Computed values

Crystal, Symmetry, Functional, Calculated band gap [eV]
YOS, Cmce, DFT-r2SCAN, 1.53